amorphous In-Ga-Zn oxide (In:Ga:Zn = 3:1:1), O atom (neighbours Ga at 1.85 Å (which has 4 O), Ga at 1.88 Å (5 O), Ga at 1.99 Å (5 O)), defect-free, quenched sample 7 / HSE06 ΔSCF on r2SCAN geometries (remark: not checked against measurements; a learned potential made the glass) / O 1s core-level binding energy shift relative to the O average in the defect-free film 0.27 eV
rutile GeO2 (P42/mnm, tetragonal), substitutional Pt impurity at the Ge site, charge 0, atom: O with 2 Ge at 1.86 to 1.89 Å and 1 Pt at 1.98 Å, 2.0 Å from the defect / r2SCAN ΔSCF (remark: such values missed their lab check) / binding-energy shift of the O 1s photoemission peak from its position in the defect-free material -0.01 eV / initial-state term of ΔEB(O 1s) (defective minus perfect crystal) 0.22 eV / screening contribution to the O 1s binding-energy shift with respect to the pristine crystal -0.23 eV
amorphous InGaZn4O7 capped with amorphous HfO2, O atom (bonded to 1 H at 0.97 Å and 2 Hf at 2.24 to 2.31 Å; bonded to the added H; 0.3 Å into the amorphous HfO2 from the interface) at an O vacancy with added 2 H (charge +4; 0.5 Å into the amorphous InGaZn4O7 from the interface) in a stack / HSE06 ΔSCF (remark: atoms' shifts narrowly missed their lab check; one small model of the interface; includes a wider rearrangement of the stack; an unsure alignment; atoms move off their sites; the passivant doesn't stay bonded at the defect; the defect has rebonded away from its first site) / O 1s chemical shift from the average binding energy in the bulk-like region of the amorphous HfO2 in the absence of the defect 2.46 eV
bare hexagonal La2O3(0001), surface O atom (bonded to H and 3 La; donating an H bond to O; 0.4 Å above the adsorbate-free surface's top heavy atom) beside reacted HCOOH (split into CHO2 (on La) and H (on O)), coverage 0.83 per nm² / r2SCAN ΔSCF on r2SCAN+rVV10 geometries (remark: its lab check passed, but had no case like this; the substrate's O line converged slowly; other products may be lower; a little less sure, as it converged slowly) / O 1s BE shift from the substrate signal 2.65 eV / final-state term of ΔEB(O 1s) relative to the substrate peak 1.39 eV